initially bare Al(111), then modified (added O: 21.8 per nm²), recoil ejection of AlO from the surface, kick along the outward normal to the group AlO as a whole with ligands that it shared with its neighbours, which has 4 Al-Al, 3 Al-O and 2 O-Al bonds to the surface and whose Al lies 0.66 Å below the highest atom, 0.83 nm² cell at 0 K, one trajectory after a recoil of 15.28 eV
functional: r²SCAN molecular dynamics
Δz of AlO at 66.61 fs: 3.55 Å
Δz of AlO at 83.74 fs: 4.05 Å
Δz of AlO at 102.73 fs: 4.55 Å